lanthanum tantalum oxide La$_3$TaO$_7$ (C222$_1$) by PBEsol → ε$_s$ 45
Ra$_3$Sr$_2$CaSe$_3$Te$_3$ (Cm) by PBEsol → ε$_s$ 13
Na$_6$OTe$_2$ (Fm$\bar{3}$m) by PBEsol (remark: doubtful) → ε$_s$ 15
Ag$_2$CaGeCl$_6$ (R3) by r²SCAN → ε$_s$ 20
ilmenite lithium metaniobate by r2SCAN+D3(BJ)-ATM → ε$_s$ 21 [measured: LiNbO3 (R3c): static permittivity 28 (single crystal, 298 K, component along modulating field)]
SrPtTeO$_6$ (P312) by PBEsol → ε$_s$ 9
magnesium zinc indium oxide MgZn$_2$In$_2$O$_6$ (R3m), (11$\bar{2}$0) in-plane biaxial strain of +2%, no out-of-plane cell relaxation by r²SCAN → ε$_s$ 13
RaSe2 (C2/c), on the lattice of RaS2 by PBEsol (remark: doubtful) → ε$_s$ 16